Calculated properties

(2×1)-reconstructed Si(100) surface with each dimer atom capped by a single F, etch step (*Si)2(*SiF)Si• + HCl(g) → (*Si)2(*SiF)SiCl + H(g) (the dangling bond taking Cl from HCl), simulation cell of 1.18 nm² by transition-state theory on RPBE//r²SCAN+rVV10 (remark: r2SCAN+rVV10 missed its lab check on barriers; semilocal DFT tends to lower or remove radicals' barriers) -> log10(r/s⁻¹) for barrier crossing per vacant site from the gas at 1 Torr and 25 °C -10.0, log10(r/s⁻¹) for barrier crossing per vacant site from the gas at 1 Torr and 250 °C -3.9, log10(r/s⁻¹) for barrier crossing per vacant site from the gas at 1 Torr and 600 °C -0.5
(101) surface of α-cristobalite SiO$_{2}$ with a single-silanol density of 4.9 nm⁻², etch step (*O)3Si(CH3) + HF(g) → (*O)3SiF + CH4(g) (HF replacing CH3), simulation cell of 1.63 nm² by transition-state theory on r²SCAN+rVV10 (remark: this method missed its lab check on barriers) -> log10(r/s⁻¹) for barrier crossing per vacant site from the gas at 1 Torr and 25 °C -22.0, log10(r/s⁻¹) for barrier crossing per vacant site from the gas at 1 Torr and 250 °C -11.6, log10(r/s⁻¹) for barrier crossing per vacant site from the gas at 1 Torr and 600 °C -6.0, log10 k (k in s⁻¹, reaction from the adsorbed state, 25 °C) -21.5, log10 k (k in s⁻¹, reaction from the adsorbed state, 250 °C) -6.9, log10 k (k in s⁻¹, reaction from the adsorbed state, 600 °C) 0.9